DFT results

We ran r2SCAN, for one domain at 0 K on SnAgLa3S7 (space group P63) and found that its magnitude of d33 along [001] is 30.2 pC/N.